Crystal & Space group & Case & Theory & Remark & Result \\
\hline
cubic AlSb & - & Zn_{i}, in the growth that favours it most, with chemical potentials relative to the elements of 0 eV for Zn & r²SCAN+rVV10 with HSE06 band edges & a lower state may be missing; the defect may not keep this charge in a larger cell; not checked against measurements & formation energy E_f of the defect with charge -1 for a Fermi level at the top of the valence band 3.76 eV; formation energy E_f of the defect with charge -2 for a Fermi level at the top of the valence band 6.13 eV \\
oxidative addition reaction MoI4 + HCl → MoHClI4 in the gas phase & - & - & PW6B95-D3(BJ)//ωB97X-D3(BJ) & the same calculation in ωB97M-V missed its lab check on activation energies & activation enthalpy ΔH‡ at 298 K for the singlet pathway from isolated reactants 118.5 kJ mol⁻¹ \\
bare RuAl(110) surface & - & surface Al atom (bonded to 6 Ru and 4 Al, and to Cl of the adsorbate; 0.1 Å below the adsorbate-free surface's top heavy atom) beside reacted TaCl5 (split into Cl4Ta (on Al and Ru) and Cl (on Al and Ru)), coverage 1.00 per nm² & r²SCAN ΔSCF on r²SCAN+rVV10 geometries & its lab check passed, but had no case like this; other products may be lower & Al 2p3/2 relative binding energy (substrate line set to zero) 0.77 eV; Al 2p3/2 BE shift from the substrate line (initial-state part only) 0.90 eV; Al 2p3/2 final-state shift vs. the substrate line -0.13 eV \\
Si–Ge bond cleavage in SiH2(GeH3)-GeH3 (a cluster model of SiGe) by HF2⁻ in aqueous solution & - & 3 further explicit waters, etchant at 1 mol/L, an alternative to the lowest path found, associative path & ωB97M-V/SMD//B3LYP-D4 & this method missed its lab check; rough, as a constrained structure stands in for a saddle; ωB97M-V's barriers for Ge and SiGe are far above those from measured etch rates & activation free energy at 25 °C (largest rise from the reactants or any earlier minimum) 84.5 kJ mol⁻¹ \\
CH3CCN(CH3)CH3 adsorbed on the Al/Ni-terminated NiAl(110) surface & - & - & RPBE//rev-vdW-DF2 & the same calculation in rev-vdW-DF2 missed its lab check & ΔE_ads (negative for stable adsorption) -0.76 eV; formation energy taking CH4(g), NH3(g) and H2(g) as reference states 7.06 eV \\
hydroxylated m-HfO2(-111) (2.3 terminal OH and 2.3 μ-OH per nm²) & - & band of the antisymmetric Hf-O stretch of O bonded to three Hf (mixed with the antisymmetric Hf-O stretch of O bonded to two Hf; one mode per cell) at the reacting site after the step O-H* + O-HfCl3* → (O)2HfCl2* + HCl (earlier: HfCl4 binds at O-H and loses Cl as HCl), 1.3 nm² cell & r²SCAN+rVV10 & the product may have lower forms; less sure, as it couples to atoms that were held & relative contribution of the named vibration to the band 55 % \\
amorphous Ga-Zn oxide (Ga:Zn = 1:1) & - & Zn atom (neighbours O at 1.94, 2.02, 2.03 and 2.11 Å; H at 1.89 Å; nearest metal Zn at 2.80 Å; 1.89 Å from the defect) at interstitial H (charge 0; as H on metal; nearest metals Zn at 1.8 Å, Zn at 1.9 Å, Ga at 2.5 Å, Ga at 3.2 Å and Zn at 3.5 Å) & LAK on r²SCAN geometries & a learned potential made the glass; the structure isn't a minimum in HSE06; this form is never the stable one in HSE06 & integrated s spin density within the atom's PAW sphere -0.006 electrons; p-projected spin density integrated over the atomic PAW sphere 0.000 electrons; d-orbital spin population in the atom's PAW sphere 0.040 electrons \\
surface reaction BH(ads) → B(ads) + H(ads) on Mo(111) & - & - & optB88-vdW//rev-vdW-DF2 & the same calculation in rev-vdW-DF2 missed its lab check & barrier height from the adsorbed reactant to the transition state 0.53 eV \\
AlN(10-10), with one NH2 on each top Al and one H on each top N & - & band of the antisymmetric N-H stretch of weakly hydrogen-bonded NH2 bonded to Al (3 modes per cell) at the reacting site after the step N-H* + HfCl4 → N-HfCl3* + HCl, 0.9 nm² cell & HSE06-D3(BJ) & not checked against measurements; the product may have lower forms & IIR per cell (E ⊥ surface) 1.2 km/mol \\
breaking of the Si-O bond in a cluster model of SiO2, Si(OH)3-OSiH3, on reaction with HCl in the aqueous phase & - & 3 further explicit waters, etchant at 1 mol/L, its parts already together, associative path & LC-ωPBE-D3(BJ)/SMD//B3LYP-D4 & this method missed its lab check; a structure keeps a stray imaginary mode & Gibbs free energy of the intermediate (adduct) relative to the separated reactants at 25 °C 75.4 kJ mol⁻¹ \\
Ni6/Rh(111) & - & lowest form found, unreacted with the surface & PBEsol & the same calculation in r2SCAN+rVV10 missed its lab check & Eb = [n E_adatom/slab − E_cluster/slab − (n − 1) E_slab]/n 0.58 eV; dissociation energy for loss of one atom as an isolated adatom 0.88 eV; energy per atom relative to the bulk metal 0.58 eV; mean adsorption energy per atom relative to free atoms (positive = exothermic) 4.88 eV; splitting energy into 4-atom + 2-atom adsorbed clusters 1.40 eV; splitting energy into 3-atom + 3-atom adsorbed clusters 1.30 eV \\
polar orthorhombic ZrO2 (space group Pca2₁) & - & (101) film at -2% biaxial strain & r²SCAN+rVV10 & - & average Bader charge of Zr 2.69 e; average Bader charge of O -1.34 e \\
amorphous In-Ga-Zn oxide (In:Ga:Zn = 3:1:2) & - & H atom (neighbours Zn at 1.68 Å (which has 3 O), Zn at 1.79 Å (4 O); nearest O at 2.58 and 2.59 Å) at interstitial H (charge 0; as H on metal; nearest metals Zn at 1.7 Å, Zn at 1.8 Å, Zn at 3.0 Å, In at 3.6 Å and In at 3.7 Å) & r2SCAN & a learned potential made the glass; the structure isn't a minimum in HSE06; this form is never the stable one in HSE06 & ¹H Fermi contact hyperfine coupling 326 MHz; ¹H A-tensor principal value (smallest by absolute value) 323 MHz; ¹H HFCC (intermediate-magnitude principal component) 325 MHz; largest-magnitude principal value of the ¹H hyperfine tensor 329 MHz \\
GaN & P63mc & (0001) I1 intrinsic stacking fault, with 10×10²⁰ free electrons per cm³ & HSE06 on r²SCAN geometries & not checked against measurements & fault energy per unit area 25.8 mJ/m² \\
zinc-blende SiGe & F-43m & H_{i}-C_{Si} complex, an ordered alloy, in its lowest form at each charge & HSE06 & not checked against measurements & algebraically smallest eigenvalue of Pij, the elastic dipole tensor, in the 0 charge state (positive if the crystal expands) -9.2 eV; second-largest principal component of the elastic dipole tensor for charge state 0 (positive if the defect expands the lattice) -9.2 eV; largest eigenvalue of the defect force-dipole tensor at charge 0 (positive when the defect expands the lattice) 6.1 eV \\
zinc-blende ZnSe & F-43m & Ta_{i} & HSE06 & - & shortest Ta–Se separation, defect charge +3 2.68 Å; shortest Ta–Zn separation, defect charge +2 2.73 Å; shortest Ta–Zn separation, defect charge +1 2.52 Å \\